{"compound": "AlZnAsSe", "space_group": "R3m, rhombohedral", "method": "ensemble Monte Carlo (on r²SCAN's valleys corrected by HSE06)", "fall of the electrons' velocity between the field of its maximum and twice that field [%]": 23, "maximum drift velocity of electrons [10⁷ cm/s]": 1.51, "field at which electrons reach 90% of their maximum velocity [kV/cm]": 16, "electron mobility along the field by Monte Carlo [cm²/(V s)]": 1300, "field at the electrons' peak velocity [kV/cm]": 22, "mean energy of electrons at 100 kV/cm [eV]": 0.442}
{"compound": "Th3BiTe2", "space_group": "P4/mmm, tetragonal", "method": "r²SCAN+rVV10", "density [g/cm³]": 11.09, "energy above competing phases [meV/atom]": 14, "cohesive energy [eV/atom]": 5.52, "states at Fermi level [per eV per atom]": 0.50}
{"compound": "TaPbF7", "space_group": "P21/m, monoclinic", "method": "r²SCAN0", "magnetic moment [μB/atom]": 0.00}
{"compound": "MgAg3Sn", "space_group": "P21/m", "method": "r²SCAN, from the Fermi surface", "mean plasma frequency [eV]": 5.34}